{"compound": "wurtzite AlN", "space_group": "P63mc", "system": "Ti on Al's site next to interstitial H, charge -1, spin 1/2, about Cs symmetry, nucleus: N with 3 Al at 1.85 to 1.86 Å and 1 Ti at 2.13 Å, 2.13 Å from the atom with the most spin", "method": "HSE06", "isotropic ¹⁴N hfcc [MHz]": -2.22, "¹⁴N dipolar HFCC A_dip (A∥ = A_iso + 2A_dip) [MHz]": 0.95, "¹⁴N quadrupole coupling constant e²qQ/h [MHz]": -0.53, "EFG asymmetry (Vxx − Vyy)/Vzz": 0.69, "Voronoi spin population of the atom [electrons]": 0.025, "Ns↑ − Ns↓ in the atom's PAW sphere [electrons]": -0.001}
{"compound": "hexagonal GaN", "system": "vacancy–Sn complex (V_Ga–Sn_Ga), charge 0, spin 1, about Cs symmetry, nucleus: N with 2 Ga at 1.88 Å and 1 Sn at 1.98 Å, 3.39 Å from the atom with the most spin", "method": "DD-PBE0 on HSE06 geometries", "isotropic ¹⁴N hfcc [MHz]": 2.79, "¹⁴N dipolar HFCC A_dip (A∥ = A_iso + 2A_dip) [MHz]": 0.95, "¹⁴N quadrupole coupling constant e²qQ/h [MHz]": -2.42, "Voronoi spin population of the atom [electrons]": 0.039}
{"compound": "cubic BN", "system": "H–vacancy complex (H_i–V_B), charge -1, spin 1/2, about Cs symmetry, nucleus: N with 3 B at 1.48 to 1.50 Å, 2.77 Å from the atom with the most spin, mean of 2 alike", "method": "DD-PBE0 on HSE06 geometries", "isotropic ¹⁴N hfcc [MHz]": 9.26, "¹⁴N dipolar HFCC A_dip (A∥ = A_iso + 2A_dip) [MHz]": 4.52, "¹⁴N quadrupole coupling constant e²qQ/h [MHz]": -2.41, "Voronoi spin population of the atom [electrons]": 0.078}
{"compound": "sinoite (Si2N2O)", "system": "N–N complex (N_O–N_O), charge +1, spin 1/2, about Cs symmetry, nucleus: N with 3 Si at 1.70 to 1.73 Å, 2.75 Å from the atom with the most spin, mean of 2 alike", "method": "r2SCAN on HSE06 geometries", "remark": "in a test radical the isotropic part was over 25% off the all-electron value", "isotropic ¹⁴N hfcc [MHz]": 3.21, "¹⁴N dipolar HFCC A_dip (A∥ = A_iso + 2A_dip) [MHz]": 1.15}
{"compound": "beta-Si3N4", "system": "P–Mg complex (P_Si–Mg_Si), charge +1, spin 1, about C1 symmetry, nucleus: N with 2 Si at 1.72 to 1.74 Å and 1 Mg at 1.98 Å, 3.17 Å from the atom with the most spin", "method": "DD-PBE0 on HSE06 geometries", "isotropic ¹⁴N hfcc [MHz]": 9.94, "¹⁴N dipolar HFCC A_dip (A∥ = A_iso + 2A_dip) [MHz]": 17.0, "¹⁴N quadrupole coupling constant e²qQ/h [MHz]": 4.85, "Voronoi spin population of the atom [electrons]": 0.717}
{"compound": "o-HfO2", "space_group": "Pca21, No. 29", "system": "N–C complex (N_O–C_O), charge 0, spin 1/2, on the O site with 4 Hf at a mean 2.18 Å and the O site with 4 Hf at a mean 2.18 Å, about C1 symmetry, nucleus: N with 1 C at 1.45 Å and 4 Hf at 2.13 to 2.53 Å, part of the defect, 1.45 Å from the atom with the most spin", "method": "DD-PBE0 on HSE06 geometries", "remark": "the electron may be partly the host's own", "isotropic ¹⁴N hfcc [MHz]": 2.56, "¹⁴N dipolar HFCC A_dip (A∥ = A_iso + 2A_dip) [MHz]": 7.66, "Voronoi spin population of the atom [electrons]": 0.156}